BeCu₂SiTe₄ in I4̄2m, antisite Si on the Be sublattice (Si_Be) by r2SCAN+rVV10 with HSE06 band edges → zero phonon line (electron capture at charge +1) 0.52 eV, relaxation energy (electron capture at charge +1) 0.44 eV